Calculated properties

| compound | symmetry | case | functional | remark | result |
|---|---|---|---|---|---|
| ZnO (zinc oxide) | - | Ag–F complex (Ag_Zn–F_O), charge +1, spin 1/2, about Cs symmetry, nucleus: Zn with 4 O at 1.95 to 1.99 Å, 3.06 Å from the atom with the most spin, mean of 2 alike | HSE06 | - | quadrupole coupling constant of ⁶⁷Zn -8.44 MHz; electric field gradient asymmetry parameter 0.65; Voronoi atomic spin population ρ 0.005 electrons; s-orbital spin population in the atom's PAW sphere -0.001 electrons; d-projected spin magnetization within the atom's PAW sphere 0.006 electrons |
| Ta solute atom at the [1-10]-axis Σ3 symmetric tilt CSL boundary on the (111) plane of bcc W | - | substitutional at the most open W site, one solute per 0.70 nm² | r²SCAN | this method missed its lab check | solute binding energy relative to a substitutional site in bulk W, negative if bound -0.22 eV |
| vitreous Sc2O3 | - | one He atom, at one cell's bottleneck, in a ring of 4 Sc and 4 O atoms, centred 1.51 Å from the nearest atom of the undisturbed glass, closest contact He to Sc 2.15 Å | PBE0-D3(BJ) on r2SCAN+rVV10 geometries | not checked against measurements; a learned potential made the glass; bonds of the glass change; a lower path may be missing | bottleneck energy of the easiest permeation path through the glass, relative to the permeant in vacuum 1.94 eV; overall diffusion barrier along the optimal minimum-energy path (MEP) through the glass, referenced to the lowest-energy site 1.64 eV |
| orthorhombic MoN (molybdenum mononitride) | Pnma | Mo-site Ga (Ga_Mo), Δμi ≤ 0 and vacancy E_f ≥ 0 as the only bounds on the rich limits, no limits from other compounds | r²SCAN | not checked against measurements; the perfect host can distort, which makes this less sure | solution energy of Ga under Mo-rich conditions, relative to bulk Ga 1.99 eV; solution energy of Ga under N-rich conditions, relative to bulk Ga 0.96 eV |
| *Ti(CH3)Cl3 + *AlCl3 → *Ti(CH3)Cl2 + *AlCl4 on Al-terminated Al3Ti(110) | - | - | rev-vdW-DF2 | this method puts whole depositions too far uphill | reaction energy with each species adsorbed separately 0.72 eV |
| lone Mn adatom at a square-microfaceted A step on Ag(111) | - | - | transition-state theory on r2SCAN+rVV10 | this method missed its lab check on barriers; the adatom is metastable, as it's lower once it enters or rearranges the surface | rate constant k(25 °C) per path for hops along the step's lower edge 3e+07 s⁻¹; rate constant k(100 °C) per path for hops along the step's lower edge 3.2e+08 s⁻¹; rate constant k(250 °C) per path for hops along the step's lower edge 4.6e+09 s⁻¹; rate constant k(400 °C) per path for hops along the step's lower edge 2e+10 s⁻¹ |
| bare (111)-oriented platinum surface | - | O atom (bonded to Ru, and to Pt of the surface; one of 3 alike) of intact adsorbed RuO4, areal coverage of 0.94 per square nanometer | PBEsol ΔSCF on r2SCAN+rVV10 geometries | not checked against measurements | ΔBE(O 1s) vs. O bonded to Ru in RuO4(g) (adsorbate-free surface work function Φ added) -3.58 eV |
| B out-diffusion at the Al-terminated (110) face of γ-TiAl | - | indices of the four-atom cell, 1.5 B atoms/nm², from its most stable site 2.15 to 5 Å deep to that up to 2.15 Å deep | BEEF-vdW on rescaled rev-vdW-DF2 geometries | not checked against measurements; a whole plane shifted sideways, so it may depend on the slab's size | overall energy barrier without zero-point correction 1.98 eV |
| α-Al2O3 | R-3c | Ca on Al's site next to N on O's site, charge -1, spin 1/2, about C1 symmetry | r2SCAN on HSE06 geometries | - | total spin-up minus spin-down population of the Al atoms 0.00 electrons; total spin-up minus spin-down population of the Ca atoms 0.03 electrons; total spin-up minus spin-down population of the N atoms 0.84 electrons; total spin-up minus spin-down population of the O atoms 0.13 electrons |
| hydroxylated monoclinic HfO2(-111), with 2.3 terminal OH and 2.3 bridging OH per nm² | - | band of the Hf-F stretch of F bonded to Hf and W (mixed with the symmetric Hf-O stretch of OH bonded to two Hf; the higher in wavenumber of 2 such; 2 modes per cell) at the reacting site after the step O-H* + WF6 → O-WF5* + HF, 1.3 nm² cell | GGA-PBEsol | not checked against measurements; other bonds also changed, which the equation doesn't show; the product may have lower forms; less sure, as it couples to atoms that were held | surface-normal component of the infrared intensity per cell 46 km/mol |
| SiHCl3* → SiHCl2* + Cl* step on CsCl-type RuSi(110) with Ru/Si termination and a CO precoverage of 6.2 nm⁻² | - | surface cell area 0.97 nm² | r2SCAN+rVV10//rev-vdW-DF2 | the same calculation in rev-vdW-DF2 missed its lab check on clean surfaces' barriers; DFT didn't follow the whole path; the clean surface's value is doubtful | ETS(covered) − ETS(clean), both relative to the gas phase 0.45 eV |
| Ir interstitial in a-Hf2Si2O5N2 | - | averaged over the lowest-energy site in each cell | HSE06 on r2SCAN geometries | not checked against measurements; a learned potential made the glass | (+/3+) thermodynamic transition level above the valence band edge 1.35 eV; (0/+) thermodynamic transition level above the valence band edge 2.29 eV; (-/0) thermodynamic transition level above the valence band edge 2.52 eV |
| Co_4 on bare Si(100)-p(2×2) with tilted (buckled) dimers | - | adsorbed without reacting with the surface | rev-vdW-DF2 | the same calculation in r2SCAN+rVV10 missed its lab check; an atom lies within the surface; may include a change of the surface itself; the two forms lie at unlike depths, so it's no preference of shape; rests on an intact structure that is metastable against reacting with the surface; its magnetic state differs between methods; the flat form isn't level | E(heaped or upright) − E(flat-lying) 2.39 eV |
| [Fe(H3SiO4)(OH)(H2O)4] in aqueous solution | - | octahedral, quintet, ligand bound by 1 O, protonated at O ×3; ligand, in any protonation state: silicate | B3LYP-D4/C-PCM with no outer waters | - | highest harmonic vibrational frequency 3835 1/cm |
| 4H-silicon carbide | - | B–F complex (B_C–F_i), 4H polytype, charge +2, on the C site with 4 Si at 1.89 Å, atom: Si with 3 C at 1.82 to 1.83 Å and 1 F at 1.85 Å, 1.9 Å from the defect | PBEsol ΔSCF on r2SCAN geometries | such values missed their lab check; the frozen core may make Si's shifts 10 to 20% too large | Si 2p XPS chemical shift vs. the equivalent site in the defect-free crystal 1.78 eV; ΔEB(Si 2p) relative to the perfect-crystal Si site average 1.80 eV |
| F at the Σ3 (112)[1-10] symmetric tilt grain boundary in fcc Al | - | one solute atom per 0.78 nm² | RPBE | the same calculation in r2SCAN missed its lab check | segregation energy from its most stable form, off the lattice sites beside an empty Al site, in bulk Al (negative if bound) (most stable site) -0.47 eV |